Calculated properties

| Compound | Space group | Functional | Result |
|---|---|---|---|
| Ga2InLuO6 | Pna21, orthorhombic | r2SCAN | calculated density 7.33 g/cm³; ΔE vs. competing phases 43 meV atom⁻¹; atomization energy per atom 5.40 eV per atom |
| Sn3Zr5N | P63/mcm, hexagonal | r2SCAN | E_f -0.95 eV per atom |
| MgCdS4C4N4 | Pc, monoclinic | r2SCAN | E_f -0.09 eV per atom |
| Na4OI2 | I4/mmm | r²SCAN+rVV10 | E_f -1.46 eV per atom |